{"formula": "RhAl6Ge2", "sg": "P31m", "xc": "HSE06", "electronic DOS in a window of about ±0.4 eV centered on the Fermi energy [states/eV per atom]": 0.177}
{"formula": "VCr2AlB4", "sg": "Pmmm", "case": "neutral N interstitial, 32 atoms/cell", "xc": "r2SCAN+rVV10", "electronic DOS in a window of about ±0.4 eV centered on the Fermi energy [states/eV per atom]": 0.330}
{"formula": "InAl5N5As", "sg": "P3m1", "case": "Si on the N site (site 1 of 5), site fraction 1/15", "xc": "HSE06", "energy of substitution [eV]": 4.21}
{"formula": "YPdAs", "sg": "P31m", "case": "neutral vacant As site (next to 3 Pd and 6 Y), 27 atoms/cell", "xc": "HSE06", "remark": "doubtful", "total spin moment per cell [μB]": 0.250, "largest on-site spin moment [μB]": 0.016}
{"formula": "Ti2NbIn(110)", "sg": "P4/mmm", "case": "9.4 Å thick film", "xc": "r2SCAN+SOC", "surface energy γ [J m-2]": 1.85}
{"formula": "Nb4AgSnC2(11-20)", "sg": "P-6m2", "case": "7.9 Å thick film", "xc": "r²SCAN", "electronic DOS in a window of about ±0.2 eV centered on the Fermi energy [states/eV per atom]": 0.565}
{"formula": "Ti5NiGa4", "sg": "P4/mmm", "xc": "MACE-MPA-0 (machine-learned potential)", "heat of formation [eV/atom]": -0.45}
{"formula": "Sc3MnAl3Si2", "sg": "P-62m", "xc": "r²SCAN", "remark": "not the ground state", "net magnetic moment μ [μB/atom]": 0.21}
{"formula": "K2SnZrSe4", "sg": "P2/m", "case": "Hf on the Zr site, site fraction 1/4", "xc": "PBEsol", "energy of substitution [eV]": 0.15}
{"formula": "Y5AuSe4", "sg": "I4/m", "case": "Zr on the Y site (next to 2 Au and 4 Se), site fraction 1/20", "xc": "HSE06", "energy of substitution [eV]": 1.17}
{"formula": "SnS2", "sg": "R-3m", "case": "Ti on the Sn site (site 1 of 2), site fraction 1/12", "lab value": "undoped SnS2 (CdI2 type, P-3m1): band gap 2.22 eV (single crystal, 300 K, indirect, allowed transitions, optical absorption)", "xc": "r²SCAN", "calculated widest DOS gap near the Fermi level EF [eV]": 0.771, "calculated energy separation between the highest filled and lowest empty states [eV]": 0.771}
{"formula": "TiSnPt2Se8", "case": "sheet", "xc": "mBEEF", "ionization potential (IP) [eV]": 5.83}
{"formula": "WMoSi2C4(11-20)", "sg": "P3m1", "case": "7.7 Å thick film", "xc": "r²SCAN", "electron affinity (EA) [eV]": 4.67}
{"formula": "Ti3VC2", "sg": "P63/mmc", "case": "W substituting for V, 1 in 8", "xc": "PBEsol", "energy of substitution [eV]": -0.10}
{"formula": "In3Ga5P8", "sg": "Amm2", "case": "neutral vacant Ga site (site 2 of 3), pure-element reservoirs, 32-atom supercell", "xc": "AM05", "remark": "doubtful: it includes the strain energy of another functional's geometry", "formation energy E_f [eV]": 4.10}
{"formula": "RuIr3", "sg": "P63/mmc", "case": "Ni on the Ir site, site fraction 1/18", "xc": "r²SCAN", "electronic DOS in a window of about ±0.4 eV centered on the Fermi energy [states/eV per atom]": 1.097}
{"formula": "WSi4C5", "sg": "R3m", "case": "P substituting for C (site 1 of 5), 20% P", "xc": "r²SCAN", "cell parameter a [Å]": 3.084, "unit-cell edge length c [Å]": 42.30, "average bond length at the dopant site (4 nearest neighbors) [Å]": 2.349, "ΔV/V (per-atom volumes) [%]": 7.028}
{"formula": "Ga8P5As3", "sg": "P1", "case": "Ge on the As site (site 3 of 3), site fraction 1/6", "xc": "vdW-DF-C09", "remark": "doubtful: it includes the strain energy of another functional's geometry", "energy of substitution [eV]": 1.11}
{"formula": "TaNb2Mo3", "sg": "Cmmm", "case": "Mn on the Mo site (next to 4 Mo and 4 Nb), site fraction 1/12", "xc": "r²SCAN", "cell parameter a [Å]": 3.208, "unit-cell parameter b [Å]": 4.612, "unit-cell edge length c [Å]": 13.37, "average bond length at the dopant site (8 nearest neighbors) [Å]": 2.752, "ΔV/V (per-atom volumes) [%]": -1.062}
{"formula": "PdIn4(001)", "sg": "P4/nbm", "case": "17.4 Å thick film", "xc": "PBEsol", "surface energy γ [J m-2]": 0.55}
{"formula": "ZrNi3S3", "sg": "R-3", "case": "Al substituting for Ni, 1 in 12", "xc": "PBEsol", "electronic DOS in a window of about ±0.4 eV centered on the Fermi energy [states/eV per atom]": 0.612, "spin polarisation near the Fermi level [%]": -8.53, "total spin moment per cell [μB]": 1.826, "largest on-site spin moment [μB]": 0.286}
{"formula": "WMo4Ge10", "sg": "Fmmm", "case": "As on the Ge site (next to 5 Ge, 2 Mo and 3 W), site fraction 1/30", "xc": "r²SCAN", "energy of substitution [eV]": 0.23}
{"formula": "Ti2Au(001)", "sg": "I4/mmm", "case": "5.6 Å thick film", "xc": "PBEsol", "surface energy γ [J m-2]": 2.89}
{"formula": "V7Rh", "sg": "Im-3m", "case": "neutral antisite vanadium on the Rh sublattice, 32 atoms/cell", "xc": "TASK", "electronic DOS in a window of about ±0.4 eV centered on the Fermi energy [states/eV per atom]": 1.215}
{"formula": "La5Sn2O12", "sg": "C2/m", "case": "Al substituting for Sn, 1 in 4", "xc": "PBEsol", "electronic DOS in a window of about ±0.4 eV centered on the Fermi energy [states/eV per atom]": 0.837}
{"formula": "Cu2ZnSnS4", "sg": "P-42c", "case": "neutral Zn self-interstitial, 32 atoms/cell", "xc": "PBEsol", "calculated energy separation between the highest filled and lowest empty states [eV]": 0.000}
{"formula": "Y3AlN", "sg": "Pm-3m", "case": "In on the Al site, site fraction 1/8", "xc": "r²SCAN", "electronic DOS in a window of about ±0.4 eV centered on the Fermi energy [states/eV per atom]": 0.378}
{"formula": "Ge2As2Te5", "sg": "P-3m1", "case": "Zr on the Te site (next to 3 As), site fraction 1/20", "xc": "r2SCAN+rVV10", "cell parameter a [Å]": 4.098, "unit-cell edge length c [Å]": 16.87, "average bond length at the dopant site (3 nearest neighbors) [Å]": 2.888, "ΔV/V (per-atom volumes) [%]": -0.566}
{"formula": "Sr3GaO", "sg": "Pm-3m", "case": "neutral N interstitial, 40-atom cell", "xc": "HISS", "electronic DOS in a window of about ±0.4 eV centered on the Fermi energy [states/eV per atom]": 0.505}
{"formula": "MgPb4S4Se(100)", "sg": "Imm2", "case": "4.1 Å thick film", "xc": "mBEEF", "calculated VBM–CBM gap [eV]": 2.11}
{"formula": "Hf3C2(11-20)", "sg": "R-3m", "case": "9.8 Å thick film", "xc": "r2SCAN+SOC", "work function Φ [eV]": 3.26}
{"formula": "TiCuAl2(11-20)", "sg": "R-3m", "case": "7.1 Å thick film", "xc": "HSE06", "remark": "doubtful: it includes the strain energy of another functional's geometry", "surface energy γ [J m-2]": 1.31}